chalcopyrite MgSiP2 (space group #122), Mo replacing Mg (Mo(Mg)), 25% Mo substitution | HSE06 (remark: doubtful) | calculated widest gap near the Fermi level 0.623 eV; vs measured: undoped MgSiP2 (chalcopyrite, I-42d): band gap 2.03 eV (298 K, pseudodirect, E perpendicular to c, photoconductivity)